DFT results

At the r2SCAN+rVV10 level, Si(OEt)4 adsorbed on β-Si3N4(0001) with 6.0 OH and 6.0 NH per nm² (molecular adsorption, coverage 0.67 nm⁻²) (remark: the surface is metastable, as it has a lower form) shows a Bader charge on the adsorbate (net, positive for electron loss) of 0.07 e and a vacuum energy level shift on adsorption of -1.53 eV. At the rev-vdW-DF2 level, Ta(HI)NI adsorbed on (10-11)-oriented ε-TaN terminated by nitrogen atoms (remark: some starts fell apart, so it may be short-lived) shows a Bader charge on the adsorbate (net) of -0.83 e, a work function change upon adsorption at one adsorbate per 1.12 nm² of -0.18 eV and an ω_max of the adsorbate (harmonic) of 1761 cm^-1. At the r2SCAN+rVV10 level, atomic N adsorbed on fluorinated bixbyite In2O3(111), with 3.4 bridging F per nm² (coverage 0.56 per nm²) (remark: the gap nearly closes, so it's sensitive to the cell and method; a bond of the surface opens) shows a Bader charge on the adsorbate (net, positive for electron loss) of -0.18 e, a vacuum energy level shift on adsorption of -0.25 eV and an absolute net spin population of the adsorbate from Hirshfeld analysis of 0.95 μ_B. At the r2SCAN+rVV10 level, GaF3 adsorbed on α-cristobalite SiO2(101) with 4.9 × 10¹⁴ single silanols per cm² (molecular adsorption, coverage 0.61 nm⁻²) shows a Bader charge on the adsorbate (net, positive for electron loss) of -0.09 e and a vacuum energy level shift on adsorption of 0.48 eV. At the rev-vdW-DF2 level, IrI2 adsorbate on IrSi(011) with Si termination, indexed with axes b < a < c shows a Bader charge on the adsorbate (net) of -1.00 e, a work function change upon adsorption at one adsorbate per 1.57 nm² of 0.15 eV and an ω_max of the adsorbate (harmonic) of 189 cm^-1. At the r2SCAN+rVV10 level, SiH2I2 adsorbed on the clean anatase TiO2(101) surface (molecular adsorption, coverage 0.86 nm⁻²) (remark: at best metastable, as a reacted form is lower in r2SCAN+rVV10) shows a Bader charge on the adsorbate (net, positive for electron loss) of 0.12 e and a vacuum energy level shift on adsorption of -0.60 eV. At the r2SCAN+rVV10 level, ZnMe2 adsorbed on hydroxylated wurtzite ZnO(0001), with 5.6 bridging OH per nm² (molecular adsorption, coverage 0.92 nm⁻²) (remark: the slab has an unscreened polarization field; at best metastable, as a reacted form is lower in r2SCAN+rVV10; a bond of the surface opens) shows a Bader charge on the adsorbate (net, positive for electron loss) of 0.05 e and a vacuum energy level shift on adsorption of 0.62 eV. At the rev-vdW-DF2 level, Pt(CH3) adsorbate on PtSi(011) with Si termination, indexed with axes b < a < c shows a Bader charge on the adsorbate (net) of -0.78 e, a work function change upon adsorption at one adsorbate per 1.58 nm² of -0.04 eV and an ω_max of the adsorbate (harmonic) of 3028 cm^-1. At the rev-vdW-DF2 level, CHCHCHCHCH adsorbed on Ir(111) shows a Bader charge on the adsorbate (net) of -0.36 e, a work function change upon adsorption at one adsorbate per 1.03 nm² of -1.00 eV and an ω_max of the adsorbate (harmonic) of 3065 cm^-1. At the r2SCAN+rVV10 level, H2O2 adsorbed on bare β-Ga2O3(010) (coverage 0.73 per nm², intact) (remark: the surface is metastable, as it has a lower form; at best metastable, as a reacted form is lower in r2SCAN+rVV10) shows a Bader charge on the adsorbate (net, positive for electron loss) of 0.03 e and a vacuum energy level shift on adsorption of -0.11 eV. According to rev-vdW-DF2, N(CH3)2 on Si-terminated tetragonal MoSi2(112) with 14.5 preadsorbed Si atoms/nm² (surface cell area 1.24 nm²) (remark: the layer is metastable) has a Bader charge on the adsorbate (net) of -0.71 e, an adsorption-induced work function change of -0.47 eV and an ω_max of the adsorbate (harmonic) of 3001 cm^-1. According to rev-vdW-DF2, atomic oxygen adsorbed on the Rh(111) surface with 1.9 preadsorbed acetylacetonate ligands per nm² (1.57 nm² cell, acac: acetylacetonate) has a Bader charge on the adsorbate (net) of -0.76 e, an adsorption-induced work function change of 0.04 eV and an ω_max of the adsorbate (harmonic) of 470 cm^-1. At the r2SCAN+rVV10 level, CoCp2 adsorbed on bare TiN(100) (coverage 0.86 per nm², intact) shows a Bader charge on the adsorbate (net, positive for electron loss) of -0.25 e, a work function change upon adsorption of 0.37 eV and an absolute net spin population of the adsorbate from Hirshfeld analysis of 1.28 μ_B. According to r2SCAN+rVV10, dicobalt hexacarbonyl tert-butylacetylene adsorbed on Si(111), with one CH3 on each top Si atom (molecular adsorption, coverage 0.87 nm⁻²) has a Bader charge on the adsorbate (net, positive for electron loss) of -0.03 e and a vacuum energy level shift on adsorption of 0.25 eV. At the rev-vdW-DF2 level, CH3N(CH3)CH2C(CH3)(O)O on Cu(111) shows a Bader charge on the adsorbate (net) of -1.06 e, a work function change upon adsorption at one adsorbate per 0.9 nm² of -0.97 eV and an ω_max of the adsorbate (harmonic) of 3025 cm^-1. According to r2SCAN+rVV10, MeOH adsorbed on amorphous Al2O3 with 7.2 F per nm² (coverage 0.90 per nm², intact) (remark: one small patch, and a learned potential made the glass; the surface is metastable, as it has a lower form) has a Bader charge on the adsorbate (net, positive for electron loss) of 0.03 e and a vacuum energy level shift on adsorption of -0.97 eV.